## an isolated pair of neutral Al and V atoms, lowest electronic state found, relative to the separate atoms
scalar-relativistic Hartree-Fock results
remark: not checked against measurements
two-body interaction energy at 1.6 Å separation: 7.628 eV
two-body interaction energy at 1.8 Å separation: 3.904 eV
two-body interaction energy at 2 Å separation: 1.924 eV
two-body interaction energy at 2.2 Å separation: 0.898 eV

## isolated Na⁰–Hg⁰ atom pair, zero of energy at infinitely separated atoms, lowest electronic state obtained
scalar-relativistic Hartree-Fock results
remark: not checked against measurements
two-body interaction energy at 0.25 Å separation: 8399.2 eV
two-body interaction energy at 0.3 Å separation: 5389.2 eV
two-body interaction energy at 0.35 Å separation: 3636.0 eV
two-body interaction energy at 0.4 Å separation: 2549.5 eV
two-body interaction energy at 0.45 Å separation: 1831.0 eV
two-body interaction energy at 0.5 Å separation: 1336.0 eV

## isolated Sc⁰–Nb⁰ atom pair, zero of energy at infinitely separated atoms, lowest electronic state obtained
scalar-relativistic CCSD(T) results
remark: not checked against measurements
two-body interaction energy at 0.9 Å separation: 187.6 eV
two-body interaction energy at 1 Å separation: 118.2 eV
two-body interaction energy at 1.1 Å separation: 74.53 eV
two-body interaction energy at 1.2 Å separation: 46.80 eV
two-body interaction energy at 1.3 Å separation: 28.68 eV
two-body interaction energy at 1.4 Å separation: 16.84 eV

## isolated He⁰–Nb⁰ atom pair, zero of energy at infinitely separated atoms, lowest electronic state obtained
scalar-relativistic ωB97M-V results
remark: not checked against measurements
two-body interaction energy at 0.07 Å separation: 9747.0 eV
two-body interaction energy at 0.1 Å separation: 5696.3 eV
two-body interaction energy at 0.125 Å separation: 3946.4 eV
two-body interaction energy at 0.15 Å separation: 2859.6 eV
two-body interaction energy at 0.2 Å separation: 1662.0 eV
two-body interaction energy at 0.25 Å separation: 1074.4 eV